r2SCAN+rVV10 with HSE06 band edges gives Fd-3m Bi2Sn2O7(110) on P-4m2 InGaAs2(100) [zincblende (110)] a VBO (Bi2Sn2O7 relative to InGaAs2) of -1.45 eV and a CBO (Bi2Sn2O7 relative to InGaAs2) of 1.50 eV.

r2SCAN+rVV10 with HSE06 band edges predicts that a HfPdSn (110)/TlSbTe2 (10-14) heterostructure has a VBO (HfPdSn relative to TlSbTe2) of -0.294 eV and a CBO (HfPdSn relative to TlSbTe2) of 0.176 eV.

r2SCAN+rVV10 with HSE06 band edges gives I-42d CuGaSe2(101) on Fm-3m PbF2(110) a VBO (CuGaSe2 relative to PbF2) of 3.07 eV and a CBO (CuGaSe2 relative to PbF2) of -0.993 eV.

r2SCAN+rVV10 with HSE06 band edges predicts that P-4m2 InGaP2(100) [zincblende (110)] on Cmce BaSiN2(010) has a VBO (InGaP2 relative to BaSiN2) of -0.764 eV and a CBO (InGaP2 relative to BaSiN2) of -3.12 eV.

r2SCAN+rVV10 with HSE06 band edges gives Pa-3 MgSe2(100) on P21/c HfO2(11-1) a VBO (MgSe2 relative to HfO2) of 2.44 eV and a CBO (MgSe2 relative to HfO2) of -0.562 eV.

r2SCAN+rVV10 with HSE06 band edges gives a LaBO3 (100)/MoSe2 (0001) heterostructure, coincidence cell 2 a VBO (LaBO3 relative to MoSe2) of -1.62 eV and a CBO (LaBO3 relative to MoSe2) of 3.71 eV.

r2SCAN+rVV10 with HSE06 band edges gives a BaCu2Se2 (101)/MgI2 (0001) heterostructure a VBO (BaCu2Se2 relative to MgI2) of 2.10 eV and a CBO (BaCu2Se2 relative to MgI2) of -0.346 eV.

r2SCAN+rVV10 with HSE06 band edges gives a LaCuO2 (01-12)/CoAsS (010) heterostructure a VBO (LaCuO2 relative to CoAsS) of -0.403 eV and a CBO (LaCuO2 relative to CoAsS) of 1.63 eV.

r2SCAN+rVV10 with HSE06 band edges gives F-43m GaN(110) on F-43m BP(110) a VBO (GaN relative to BP) of -1.97 eV and a CBO (GaN relative to BP) of -0.917 eV.

r2SCAN+rVV10 with HSE06 band edges gives an In4Se3 (100)/PaOBr3 (10-1) heterostructure a VBO (In4Se3 relative to PaOBr3) of 2.19 eV and a CBO (In4Se3 relative to PaOBr3) of 0.0111 eV.

r2SCAN+rVV10 with HSE06 band edges predicts that P-62m NaO(10-10) on P2/c InNbO4(110), fit 2 has a VBO (NaO relative to InNbO4) of 2.74 eV and a CBO (NaO relative to InNbO4) of 1.85 eV.

r2SCAN+rVV10 with HSE06 band edges gives a La2O2S (0001)/BaSnO3 (100) heterostructure a VBO (La2O2S relative to BaSnO3) of 1.08 eV and a CBO (La2O2S relative to BaSnO3) of 2.58 eV.

r2SCAN+rVV10 with HSE06 band edges gives a RbLaO2 (10-14)/CaCl2 (110) heterostructure a VBO (RbLaO2 relative to CaCl2) of 3.17 eV and a CBO (RbLaO2 relative to CaCl2) of 0.875 eV.

r2SCAN+rVV10 with HSE06 band edges predicts that Fm-3m SrF2(110) on I-42d CuGaSe2(110) has a VBO (SrF2 relative to CuGaSe2) of -5.09 eV and a CBO (SrF2 relative to CuGaSe2) of 2.62 eV.

r2SCAN+rVV10 with HSE06 band edges predicts that a monoclinic HfZrO4 (001) [ferroelectric hafnia (100)]/MgS (100) heterostructure has a VBO (HfZrO4 relative to MgS) of -1.91 eV and a CBO (HfZrO4 relative to MgS) of -0.0293 eV.

r2SCAN+rVV10 with HSE06 band edges predicts that a Ta2O5 (100)/WS2 (0001) heterostructure has a VBO (Ta2O5 relative to WS2) of -3.28 eV and a CBO (Ta2O5 relative to WS2) of -0.0988 eV.

r2SCAN+rVV10 with HSE06 band edges gives a Si3Ge (110) [diamond structure (100)]/MoSe2 (0001) heterostructure a VBO (Si3Ge relative to MoSe2) of 0.613 eV and a CBO (Si3Ge relative to MoSe2) of 0.0367 eV.

r2SCAN+rVV10 with HSE06 band edges predicts that a ScPdSb (100)/tetragonal BaTiO3 (100) heterostructure has a VBO (ScPdSb relative to BaTiO3) of 3.53 eV and a CBO (ScPdSb relative to BaTiO3) of 0.643 eV.

r2SCAN+rVV10 with HSE06 band edges gives a Ho2O3 (100)/Cu2ZnSnS4 (100) heterostructure (remark: 4f levels left out) a VBO (Ho2O3 relative to Cu2ZnSnS4) of -1.71 eV and a CBO (Ho2O3 relative to Cu2ZnSnS4) of 2.50 eV.

r2SCAN+rVV10 with HSE06 band edges predicts that P-3m1 ZrS2(0001) on Fm-3m PbTe(100) has a VBO (ZrS2 relative to PbTe) of -1.47 eV and a CBO (ZrS2 relative to PbTe) of -0.180 eV.

r2SCAN+rVV10 with HSE06 band edges gives a LaAsTe (101)/MgO (100) heterostructure a VBO (LaAsTe relative to MgO) of 3.12 eV and a CBO (LaAsTe relative to MgO) of -3.12 eV.

r2SCAN+rVV10 with HSE06 band edges gives R-3m MgAl2Se4(0001) on P4mm BaTiO3(100) a VBO (MgAl2Se4 relative to BaTiO3) of 1.74 eV and a CBO (MgAl2Se4 relative to BaTiO3) of 0.413 eV.

r2SCAN+rVV10 with HSE06 band edges predicts that a CdZnTe2 (100) [zincblende (110)]/AgInTe2 (110) heterostructure has a VBO (CdZnTe2 relative to AgInTe2) of -0.177 eV and a CBO (CdZnTe2 relative to AgInTe2) of 0.555 eV.

r2SCAN+rVV10 with HSE06 band edges predicts that a hexagonal CuAlO2 (10-10)/BaSnO3 (100) heterostructure has a VBO (CuAlO2 relative to BaSnO3) of 2.18 eV and a CBO (CuAlO2 relative to BaSnO3) of 3.10 eV.